When the reaction Ru(C6H6)(chd)* → Ru(chd)* + C6H6* on Ru(0001) precovered with 7.5 CO per nm² (1.59 nm² cell, chd: 1,3-cyclohexadiene) is calculated with harmonic transition-state theory on r²SCAN+rVV10//rev-vdW-DF2 (remark: the same calculation in rev-vdW-DF2 missed its lab check on clean surfaces' barriers; the path may rise further; any barrier to entering the layer is left out; only an estimate, as no saddle converged; may be too fast, as any rise to the separated fragments isn't counted), the log₁₀ of the reaction probability per gas-surface collision at 300 °C, without blocking by the layer is 0.0.